First-principles data

Calculations on rhombohedral C2 Nb1 Ti1 (No. 166) with r²SCAN yield a 450 nm reflectance of 43 %, a 550 nm reflectance of 35 %, a 633 nm reflectance of 33 % and a 650 nm reflectance of 34 %.

Calculations on orthorhombic Au1 Ga4 Ru1 Y2 (No. 38) with r²SCAN yield a number of electrons in occupied 4d states per Y atom of 2.1, a centroid of the occupied Y 4d PDOS (EF = 0) of -2.51 eV, a number of electrons in occupied 4d states per Ru atom of 7.5, a centroid of the occupied Ru 4d PDOS (EF = 0) of -1.78 eV, a number of electrons in occupied 5d states per Au atom of 9.4 and a centroid of the occupied Au 5d PDOS (EF = 0) of -5.54 eV.

With r²SCAN, we obtain for orthorhombic Hf1 Zn5 (No. 65) an elastic constant C11 of 183 GPa, an elastic constant C12 of 89.0 GPa, an elastic constant C13 of 48.9 GPa, an elastic constant C22 of 147 GPa, an elastic constant C23 of 77.0 GPa and an elastic constant C33 of 190 GPa.

Calculations on PdPtBi4 (P4/mmm) with r²SCAN+rVV10 yield a magnitude of CQ(Bi) of 52.7 MHz and a highest Bi NQR frequency of 8.24 MHz.